Calculated properties

## AcRhPO (P4/nmm)
r2SCAN results
interband imaginary permittivity ε″ at 3 eV: 6.9
interband imaginary permittivity ε″ at 5 eV: 5.4

## Ba3Ge2P4 (C2/c)
r2SCAN+rVV10 results
energy separation between the two highest valence bands: 0.19 eV